{"formula": "Ba3Lu2O5Se", "sg": "P4/mmm", "xc": "DFT-r2SCAN", "density [g/cm³]": 7.10, "energy above competing phases [meV/atom]": 0, "cohesive energy [eV/atom]": 6.08}